Computed values

PBEsol gives neutral Ga on the As site in scandium tantalum gallium arsenide Sc2Ta2GaAs in F222 (36-atom supercell) a density of electronic states g(E) within roughly 0.4 eV on either side of the Fermi level of 0.567 states/eV per atom.
MACE-MPA-0 (machine-learned potential) predicts that the (11-20) surface of Si2CGe in P3m1 (10.4 Å film) has a specific surface energy of 0.59 J/m2.
LDA gives a freestanding sheet of InSbSe3 a VBM depth below vacuum of 5.61 eV.
HSE03 predicts that As substituting for Se in MoSSe in P-6m2 (1 in 8) (remark: doubtful) has a total spin magnetic moment of the cell of 0.500 Bohr magnetons and a highest spin moment of any atom of 0.078 Bohr magnetons.
PBE gives the (110) surface of Ba2AgSb in Fm-3m (8.7 Å film) (remark: doubtful: the gap is so narrow that the bands may be crossed or inverted) a computed direct band gap of 0.155 eV.
PBE gives PtCoOSe(11-20) in R3m (4.6 Å thick) a work function φ of 4.88 eV.
LDA predicts that the (010) surface of GeSc2SeTe3 in Imm2 (11.6 Å film) has a VBM depth below vacuum of 4.84 eV.
r2SCAN+rVV10 predicts that the (010) surface of Ru-Pt-Ni compound Ru2PtNi in C2/m (8.1 Å thick) has a work function φ of 4.86 eV.
PBEsol predicts that GaAlNAs(11-20) in P3m1 (5.3 Å thick) has an EA of 4.62 eV.
LDA predicts that the neutral vacancy in simple cubic germanium (32-atom supercell) has a density of electronic states g(E) within roughly 0.4 eV on either side of the Fermi level of 0.464 states/eV per atom.
PBE predicts that PdSeS(100) in Pca21 (5.8 Å thick) has a VBM depth below vacuum of 5.39 eV.
PBE gives a neutral N-site vacancy in wurtzite aluminum nitride in P63mc (36-atom supercell) a total spin magnetic moment of the cell of 0.998 Bohr magnetons and a highest spin moment of any atom of 0.041 Bohr magnetons.
r2SCAN predicts that substitutional I on the Cl site (site 2 of 2) in ordered Cs0.5Rb0.5O3Cl in R3m (1 out of 6) (remark: doubtful: it includes the strain energy of another functional's geometry) has an energy of substitution of -1.16 eV.
PBE predicts that the (11-20) surface of Hf-Au-Ga compound HfAuGa in P-6m2 (4.5 Å thick) has a computed E_g of 0.00 eV.
PBEsol gives HfZrTiSiO8 in P2 a compression modulus of 197 GPa.
PET-OMAD-S (machine-learned potential) gives substitutional Cd on the Al site in Rh-Al compound Rh3Al in P63/mmc (1 out of 6) an energy of substitution of 2.49 eV.